formula & symmetry & functional & mean atomic volume [Å^3/atom] \\
\hline
SrReTeO6 & P312 & HSE06 & 15 \\
C$_{6}$CoCs$_{2}$N$_{6}$Na & Fm-3m & PBEsol & 20 \\